HSE06 on r2SCAN+rVV10 geometries run on 4-layer WSe₂ nanosheet with AbA–BcB–CbC–AcA interlayer registry, site order: bottom to top, uppercase = anion (remark: not checked against measurements) finished: computed energy gap = 1.67 eV
HSE06 on r2SCAN+rVV10 geometries run on (Mg, Hf) co-doped layered hexagonal Al₀.₆₇Sc₀.₃₃N with 2.08% Mg and 2.08% Hf on the cation sites, layers held flat, zero external stress, random alloy modelled by one Al₃₀Sc₁₆HfMgN₄₈ SQS (remark: this method missed its lab check) finished: computed energy gap (counting any defect levels) = 2.79 eV
LDA run on P21/c HfO₂, polar-phase (111) in-plane lattice, ε_∥ = +2%, this phase in its lowest-energy epitaxial orientation (remark: not checked against measurements) finished: computed energy gap = 4.13 eV
HSE06 on r2SCAN+rVV10 geometries run on Ca-doped m-Hf₀.₅Zr₀.₅O₂ (P21/c), 3.12 cat% Ca, with 1.56% compensating O vacancies, zero external stress, random alloy modelled by one Zr₁₆Hf₁₅CaO₆₃ SQS (remark: not checked against measurements) finished: computed energy gap (counting any defect levels) = 5.32 eV
HSE06 run on wurtzite AlN co-doped with B (4.17% of cation sites) and La (4.17% of cation sites), zero external stress, random alloy modelled by one Al₄₄B₂La₂N₄₈ SQS (remark: this method missed its lab check) finished: computed energy gap (counting any defect levels) = 4.75 eV
PBEsol run on polar orthorhombic (Pca2_1) ZrO₂, Sn on 6.25% of cation sites, uncompensated O vacancies on 1.56% of O sites, zero external stress, random alloy modelled by one Zr₃₀Sn₂O₆₃ SQS (remark: not checked against measurements) finished: computed energy gap (counting any defect levels) = 2.32 eV
HSE06 on r2SCAN+rVV10 geometries run on antipolar orthorhombic (Pbca) ZrO2, clamped to the polar phase's (111) plane at -3% biaxial strain, in its own lowest orientation (remark: not checked against measurements) finished: computed energy gap = 5.52 eV
HSE06 on r2SCAN+rVV10 geometries run on 180° ferroelectric domain wall lying in the (101̄0) plane of wurtzite BN, IDB* zigzag inversion domain boundary, +4% biaxial strain perpendicular to the c axis (remark: not checked against measurements; small changes of the gap are unreliable) finished: computed energy gap (of a single domain, on the supercell's k-mesh) = 6.88 eV, computed energy gap (with the walls, on the supercell's k-mesh) = 6.77 eV, ΔE_VBM relative to a single domain = 0.02 eV, conduction band minimum relative to that of a single domain = -0.10 eV
HSE06 on r2SCAN+rVV10 geometries run on barium-doped HfO₂, antipolar orthorhombic phase (Pbca), 3.12% of cation sites doped, 1.56% of oxygen sites vacant as compensation, coherent with the (001) plane of the polar phase at -2% biaxial strain, in its own most stable orientation, one SQS supercell (Hf₃₁BaO₆₃) (remark: not checked against measurements) finished: computed energy gap (counting any defect levels) = 5.80 eV
HSE06 on r2SCAN+rVV10 geometries run on wurtzite AlN with Sc on 27.1% of the cation sites, (0001) film at 0% biaxial strain, one quasi-random Al35Sc13N48 cell (remark: this method missed its lab check) finished: computed energy gap (counting any defect levels) = 4.80 eV
DD-PBE0 on r2SCAN+rVV10 geometries run on Ruddlesden-Popper phase Sr₂ZrO₄, (001) film, in-plane strain ε_xx = ε_yy = -2%, space group Pbca (remark: not checked against measurements) finished: computed energy gap = 6.10 eV
PBEsol run on polar orthorhombic (Pca21) HfO₂ with Ce on 12.5% of the cation sites, (001) film, +2% biaxial strain, one Hf₂₈Ce₄O₆₄ SQS (remark: not checked against measurements) finished: computed energy gap (counting any defect levels) = 1.92 eV
HSE06 on r2SCAN+rVV10 geometries run on charge-compensated Gd-doped tetragonal Hf₀.₅Zr₀.₅O₂ (P42/nmc) with Gd on 6.25% of cation sites and vacancies on 1.56% of O sites, coherent with the (111) plane of the polar phase at -1% biaxial strain, in its own most stable orientation, one SQS supercell (Hf₁₅Zr₁₅Gd₂O₆₃) (remark: not checked against measurements; the tetragonal cell is distorted, and is tetragonal only on average; 4f levels left out) finished: computed energy gap (counting any defect levels) = 5.70 eV
HSE06 on r2SCAN+rVV10 geometries run on polar orthorhombic (Pca21) Hf₀.₅Zr₀.₅O₂ with Ge on 6.25% of the cation sites, coherent with the (001) plane of the polar phase at +2% biaxial strain, in its own most stable orientation, one SQS supercell (Hf₁₅Zr₁₅Ge₂O₆₄) (remark: not checked against measurements) finished: computed energy gap (counting any defect levels) = 5.62 eV
HSE06 on r2SCAN+rVV10 geometries run on Mg-doped polar orthorhombic Hf₀.₅Zr₀.₅O₂ (Pca2₁) with Mg on 6.25% of cation sites and charge-compensating vacancies on 3.12% of O sites, no applied stress, one quasirandom Hf₁₅Zr₁₅Mg₂O₆₂ supercell, single-domain homogeneous reversal by way of the T phase (P4_2/nmc) (remark: the tetragonal structure is distorted) finished: computed energy gap (at the transition state) = 5.65 eV
r2SCAN+rVV10 run on zinc blende AlN doped with 16.7% Yb on the cation sites, zero external stress, random alloy modelled by one Al₄₀Yb₈N₄₈ SQS (remark: the same calculation in HSE06 missed its lab check; 4f levels left out) finished: computed energy gap (counting any defect levels) = 3.46 eV
HSE06 on r2SCAN+rVV10 geometries run on Lu,Nb:HfO₂, orthorhombic Pbcn, 6.25% Lu + 6.25% Nb on cation sites, zero external stress, random alloy modelled by one Hf₂₈Lu₂Nb₂O₆₄ SQS (remark: not checked against measurements) finished: computed energy gap (counting any defect levels) = 5.17 eV
HSE06 on r2SCAN+rVV10 geometries run on wurtzite GaN with B on 8.33% of the cation sites, (0001) film at +2% biaxial strain, one quasi-random Ga44B4N48 cell, lowest unconstrained path found for polarization reversal in 48 formula units finished: computed energy gap (at the transition state) = 3.12 eV
HSE06 on r2SCAN+rVV10 geometries run on B3-type Al₀.₆₇Sc₀.₃₃N with cation-site occupancies of 2.08% Mg and 2.08% Ti, zero external stress, random alloy modelled by one Al₃₀Sc₁₆TiMgN₄₈ SQS (remark: this method missed its lab check) finished: computed energy gap (counting any defect levels) = 3.72 eV
r2SCAN+rVV10 run on rutile TiO2 with 2 Y for Ti and 2 interstitial Li in 8 formula units, lowest arrangement found, stress-free, space group Ima2 (remark: not checked against measurements) finished: computed energy gap = 3.02 eV
HSE06 on r2SCAN+rVV10 geometries run on layered hexagonal phase of GaN with a scandium cation fraction of 29.2%, constrained to stay flat, zero external stress, random alloy modelled by one Ga₃₄Sc₁₄N₄₈ SQS (remark: this method missed its lab check) finished: computed energy gap (counting any defect levels) = 2.86 eV
DD-PBE0 on r2SCAN+rVV10 geometries run on TiO₂:Er (rutile, 2 Er_Ti + 1 V_O in 8 f.u.), lowest-energy ordering found, stress-free Imm2 structure (remark: not checked against measurements; 4f levels left out) finished: computed energy gap = 4.22 eV
HSE06 on r2SCAN+rVV10 geometries run on wurtzite GaN co-doped with Mg (8.33% of cation sites) and Ti (8.33% of cation sites), (0001) film, -2% biaxial strain, one Ga₄₀Mg₄Ti₄N₄₈ SQS (remark: this method missed its lab check) finished: computed energy gap (counting any defect levels) = 2.86 eV
HSE06 on r2SCAN+rVV10 geometries run on Ruddlesden-Popper phase Sr₄Ti₃O₁₀, (001) film at +2% biaxial strain, space group Aea2 (remark: not checked against measurements) finished: computed energy gap = 3.59 eV